DFT results

When the gas-phase dissociative electron attachment e⁻ + SiMe2(OH) → SiMe(OH) + CH3⁻ is calculated with ωB97M-V//ωB97X-D3(BJ) (remark: not checked against measurements), the thermodynamic threshold energy at 0 K is 2.05 eV. When the gas-phase ion-pair formation e⁻ + Ga(O)Me → GaO⁻ + CH3⁺ + e⁻ is calculated with PBE0-D3(BJ)//ωB97X-D3(BJ) (remark: not checked against measurements), the thermodynamic threshold energy at 0 K is 10.43 eV. We ran r2SCAN-D4//ωB97X-D3(BJ) on the gas-phase dissociative electron attachment e⁻ + Ir(OMe)3 → Ir(OMe)2⁻ + OCH3 (remark: not checked against measurements) and found that its thermodynamic threshold energy at 0 K is 1.25 eV. We ran ωB97M-V//ωB97X-D3(BJ) on the gas-phase dissociative electron attachment e⁻ + GeCl(OMe) → Ge(OMe)⁻ + Cl (remark: not checked against measurements) and found that its thermodynamic threshold energy at 0 K is 3.70 eV. We ran r2SCAN-D4//ωB97X-D3(BJ) on the process Ta(SiCl$_{3}$)Cl$_{4}$(g) + e⁻ → Ta(SiCl$_{3}$)Cl$_{3}$⁺(g, rearranged) + Cl(g) + 2e⁻ (remark: not checked against measurements) and found that its thermodynamic threshold energy at 0 K is 10.99 eV. We ran PBE0-D3(BJ)//ωB97X-D3(BJ) on the gas-phase dissociative ionization e⁻ + InMeI2 → InI2⁺ + CH3 + 2 e⁻ (remark: not checked against measurements) and found that its thermodynamic threshold energy at 0 K is 9.81 eV. When the gas-phase dissociative electron attachment e⁻ + toluene → Ph + CH3⁻ is calculated with CCSD(T)//ωB97X-D3(BJ) (remark: not checked against measurements), the thermodynamic threshold energy at 0 K is 4.33 eV. We ran PBE0-D3(BJ)//ωB97X-D3(BJ) on the ionizing electron–molecule collision e + Si(NCO) → NCO + Si⁺ + 2e in the gas phase (remark: not checked against measurements) and found that its thermodynamic threshold energy at 0 K is 12.90 eV. We ran r2SCAN-D4//ωB97X-D3(BJ) on the gas-phase dissociative ionization e⁻ + 1-C6H12 → nPr⁺ (rearranged) + allyl + 2 e⁻ (parent molecule: 1-hexene, allyl: allyl radical) and found that its thermodynamic threshold energy at 0 K is 9.91 eV. We ran ωB97M-V//ωB97X-D3(BJ) on the gas-phase dissociative electron attachment e⁻ + WCl4(NH2) → WCl4 + NH2⁻ (remark: not checked against measurements) and found that its thermodynamic threshold energy at 0 K is 2.37 eV. We ran B2GP-PLYP-D3(BJ)//ωB97X-D3(BJ) on the O-loss channel forming NbO(OH)⁻ in DEA to gaseous NbO$_{2}$(OH) (remark: not checked against measurements; a ground state's spin is unsure) and found that its thermodynamic threshold energy at 0 K is 5.94 eV. We ran B2GP-PLYP-D3(BJ)//ωB97X-D3(BJ) on the gas-phase dissociative ionization e⁻ + ZrCp(NH2)3 → Zr(NH2)3⁺ + Cp + 2 e⁻ (remark: not checked against measurements) and found that its thermodynamic threshold energy at 0 K is 10.02 eV.